Formula, Case, Functional, Remark, "Loss of infrared intensity per cell, expressed as that of a single line of equal height [km/mol]"
(101)-oriented alpha-cristobalite SiO2 with 4.9 Q3 Si-OH surface sites per nm², "loss peak (mostly the O-H stretch of weakly hydrogen-bonded OH bonded to Si; the lower in wavenumber of 2 such) in the infrared difference spectrum (after less before, reacting groups only, field normal to the surface, 20 cm-1 line width) of the step O-H* + Si(nPr)(OMe)3 → O-Si(OMe)3* + C3H8, simulation cell of 1.6 nm²", r2SCAN+rVV10, not checked against measurements; the product may have lower forms, 52